Simulation summary

CoRhCaP2 (#119) by N12 (remark: doubtful: it includes the strain energy of another functional's geometry) => ΔHf -1.0 eV/atom